First-principles data

[RPBE//rev-vdW-DF2] HI* to H* + I* step over Si-terminated NbSi2(10-12) pre-covered by F at 7.8 per nm², A = 1.53 nm² (remark: the layer has a lower arrangement that the search missed; the barrier may be too high, as the path starts above the reactants' lowest state; the surface itself rearranges; counts from the reactant's rearranged layer; the top may be too high, as its layer is in a higher form than the reactant's; any barrier to entering the layer is left out): transition-state energy relative to the gas-phase reactant = 0.95 eV
[optB88-vdW//rev-vdW-DF2] reaction HCOOH* → HCO* + OH* on Ir(211) precovered with 1.6 (Cp) per nm², A = 1.82 nm² (remark: the same calculation in rev-vdW-DF2 missed its lab check on clean surfaces' barriers; any barrier to entering the layer is left out): transition-state energy relative to the gas-phase reactant = -0.67 eV